tetragonal As1 Pd5 Sm1 (P4/mmm); r2SCAN; B0: 141 GPa
3R-niobium diselenide; r²SCAN+D3; formation energy: -1.00 eV atom⁻¹
monoclinic Sb1 Sc4 Te4 (C2/m), (001) face; r²SCAN+rVV10; surface energy σ: 0.49 J/m²
Zr2Zn3Ga (Fmmm), (101) surface; r2SCAN; surface energy σ: 1.75 J/m²